Task: estimate the r²SCAN result for the (110) face of antifluorite Mg2Ge (9.0 Å slab).
Answer: surface energy σ 0.9 J/m²

Q: What does r²SCAN give for the (001) face of InSn intermetallic (space group Pmmn) (6.7 Å slab)?
A: The average nearest-neighbour interatomic distance is 3.151 Å, the z_max − z_min of the slab's atomic positions is 4.545 Å and the closest atom–atom distance is 3.151 Å.

Task: estimate the EV93 result for Fe_Se (site 1 of 2) in β-SeO2 (space group Pmc2_1) (Fe doping level: 12.5%).
Answer: net μ_spin per cell 3.999 μB and largest single-site spin moment (m_max) 3.336 μB

Task: estimate the HSE06 result for the (10-10) face of MgLaRu intermetallic (space group P-62m) (12.5 Å slab).
Answer: theoretical bandgap energy 0.0 eV

Task: estimate the HSEsol result for Y4Bi2AsTe (space group P2/m).
Answer: electronic density of states near the Fermi level (within about 0.4 eV) 0.268 states/eV per atom

Q: What does optB86b-vdW give for the (100) face of SrAu2Zn2 intermetallic (space group I4/mmm) (8.4 Å slab) (remark: doubtful)?
A: The electronic density of states near the Fermi level (within about 0.2 eV) is 0.420 states/eV per atom.

Task: estimate the PBEsol result for Heusler InNi2Mg.
Answer: electronic density of states near the Fermi level (within about 0.2 eV) 0.584 states/eV per atom and ⟨vF⟩ 5.829 10⁵ m/s

Q: What does PBEsol give for a (110)-oriented slab of Ti3Fe2Pd intermetallic (ca. 8 Å thick, in the ordered crystal's own setting)?
A: The a is 4.058 Å, the lattice parameter b is 9.734 Å, the average nearest-neighbour interatomic distance is 2.463 Å and the z_max − z_min of the atomic positions is 6.339 Å.

Q: What does PBEsol give for HfAgCuRb2Te4 (space group C222)?
A: The V/N is 32 Å³/atom.

Q: What does r2SCAN+SOC give for BaPdP (space group P-6m2)?
A: The electronic density of states near the Fermi level (within about 0.2 eV) is 0.493 states/eV per atom and the ⟨vF⟩ is 5.281 10⁵ m/s.

Q: What does OFR2 give for the (001) face of Ti5In6 intermetallic (space group Immm) (13.2 Å slab)?
A: The electronic density of states near the Fermi level (within about 0.2 eV) is 1.094 states/eV per atom.

Task: estimate the r²SCAN result for V_Ti[0] (site 2 of 2) in WTi3O8 (tungsten titanium oxide) (space group Immm) (pure-element reservoirs, 36-atom supercell) (remark: doubtful).
Answer: defect formation enthalpy ΔHf 4.2 eV

Task: estimate the SG4 result for TlCdInBr6 (thallium cadmium indium bromide) (space group P312) (remark: doubtful: it includes the strain energy of another functional's geometry).
Answer: formation energy per atom -0.9 eV/atom

Q: What does r2SCAN+D3(BJ) give for ordered Mg1.5Zn0.5SnO3 (space group Pm)?
A: The a is 3.808 Å, the lattice parameter b is 4.106 Å and the unit-cell parameter c is 9.665 Å.

Q: What does PBEsol give for the (110) surface of Ti6N5 (space group C2/m) (8.5 Å film)?
A: The E_vac − EF is 3.3 eV.

Q: What does PBEsol give for ZrCr3Mo3P4 (space group P-6m2)?
A: The electronic density of states near the Fermi level (within about 0.4 eV) is 0.902 states/eV per atom, the spin polarization ratio near the Fermi energy is 18.41 %, the largest single-site spin moment (m_max) is 0.457 μB and the excess enthalpy over a mechanical mixture of P-6m2 ZrCr6P4 and P-6m2 ZrMo6P4 is 61.12 meV atom⁻¹.